DFT results

We ran r²SCAN on Cs2Cd2SPo2 (C2/m) and found that its CBM effective mass is 0.18 m_0.

We ran r²SCAN on K2SbO3F (I4mm, tetragonal) and found that its CBM effective mass is 0.46 m_0.

We ran r²SCAN on BaAgPO4 (I-4, tetragonal) and found that its CBM effective mass is 0.56 m_0.

When K3AuI2 (I4/mmm, tetragonal) is calculated with GGA-PBEsol, the CBM effective mass is 0.63 m_0.

When BaLaZnNbO6 (P1, triclinic) is calculated with GGA-PBEsol (remark: doubtful), the CBM effective mass is 2.00 m_0.

We ran r²SCAN on Na2ThPbSeS3 (Pm, monoclinic) and found that its CBM effective mass is 0.94 m_0.

We ran SCAN on CaHfIrAl (F-43m, cubic) and found that its CBM effective mass is 0.83 m_0.

When Ga2Al5As5P2 (R3m) is calculated with GGA-PBEsol, the CBM effective mass is 0.20 m_0.

When Zn2SnSeS3 (Cm, monoclinic) is calculated with r²SCAN, the CBM effective mass is 0.25 m_0.

We ran GGA-PBEsol on BeCdGe2P4 (I-4) (remark: doubtful) and found that its CBM effective mass is 0.25 m_0.

When KZn2AlO4 (I-42m, tetragonal) is calculated with GGA-PBEsol, the CBM effective mass is 0.28 m_0.

We ran r²SCAN on Cs2NbO3F (I4mm) (remark: doubtful) and found that its CBM effective mass is 0.48 m_0.

When LiRhSe2 (R3m, rhombohedral) is calculated with TASK, the CBM effective mass is 0.55 m_0.

When Ga5PAs3Sb (Imm2) is calculated with optB86b-vdW (remark: doubtful: the gap is so narrow that the bands may be inverted), the CBM effective mass is 0.02 m_0.

We ran r²SCAN+D3(BJ) on LaHTeSe (Pm, monoclinic) and found that its CBM effective mass is 1.16 m_0.

When Pb3Bi2S6 (R-3m, rhombohedral) is calculated with r²SCAN+rVV10, the CBM effective mass is 0.27 m_0.

When K3YI6 (R-3, rhombohedral) is calculated with r²SCAN (remark: doubtful), the CBM effective mass is 2.98 m_0.

When Zn5SSe4 (I-4m2, tetragonal) is calculated with SOGGA, the CBM effective mass is 0.11 m_0.

When Ga2In2TeS3Se2 (P1, triclinic) is calculated with r²SCAN, the CBM effective mass is 0.20 m_0.

When ZnAl2Se3S (Cm) is calculated with PBEsol+D3, the CBM effective mass is 0.24 m_0.

We ran MS2 on RbPS2 (Cc) (remark: doubtful) and found that its CBM effective mass is 1.81 m_0.

We ran r²SCAN on NiNbVO6 (P1, triclinic) (remark: doubtful) and found that its CBM effective mass is 2.42 m_0.

When MgPb4S5 (R3m, rhombohedral) is calculated with GGA-PBEsol, the CBM effective mass is 0.90 m_0.

We ran r²SCAN on CdZn3Se2Te2 (R3m, rhombohedral) and found that its CBM effective mass is 0.11 m_0.

When NaCaSeCl (R3m, rhombohedral) is calculated with r²SCAN, the CBM effective mass is 0.38 m_0.

When Bi2Si2O7 (C2/m, monoclinic) is calculated with r²SCAN, the CBM effective mass is 0.71 m_0.

When FrNaHgS2 (I-4m2, tetragonal) is calculated with r²SCAN, the CBM effective mass is 0.20 m_0.

When CdHg2Zn3S6 (P3m1, trigonal) is calculated with TM, the CBM effective mass is 0.10 m_0.

When LiYSe2 (R3m, rhombohedral) is calculated with HSE, the CBM effective mass is 0.63 m_0.

We ran DFT-LDA on Y2Se2Te (P-3m1, trigonal) and found that its CBM effective mass is 0.38 m_0.

We ran AK13 on PbGe3Si2N8 (R3m, rhombohedral) and found that its CBM effective mass is 0.19 m_0.

When LuSeCl (F-43m) is calculated with vdW-DF-C09, the CBM effective mass is 0.45 m_0.